First-principles data

formula; space group; system; functional; remark; ΔE_f [eV]
Pt2NiAl3; R3m, #160; neutral Al self-interstitial, 24-atom cell, from the pure elements; r2SCAN+SOC; doubtful: it includes the strain energy of another functional's geometry; -2.67
Ga5Al3N6As2; P3m1, #156; neutral As on the Ga site (site 5 of 5), 48-atom cell, from the pure elements; DFT-PBEsol; doubtful; 2.42
La2TeH4; R-3m, #166; neutral Te vacancy defect, 49-atom cell, from the pure elements; r2SCAN+D3(BJ)-ATM+SOC; doubtful: it includes the strain energy of another functional's geometry; 4.14
YRhZn; P31m, #157; neutral Y on the Zn site, 27-atom cell, from the pure elements; DFT (r2SCAN); -; 0.47
In4Al3As7; Imm2, #44; neutral Al on the As site (next to 1 Al and 3 In), 28-atom cell, from the pure elements; DFT-PBEsol; -; 2.52
LaRh4Ge2; P42/mnm, #136; neutral Rh vacancy defect, 28-atom cell, from the pure elements; optB88-vdW; doubtful: it includes the strain energy of another functional's geometry; 1.44
Pb7S3Se4; C2/m, #12; neutral Se on the S site (site 2 of 2), 42-atom cell, from the pure elements; hybrid DFT (HSE06); -; -0.06
SrZnB2O5; C2, #5; neutral Ar interstitial, 27-atom cell, from the pure elements; DFT-PBEsol; -; 2.73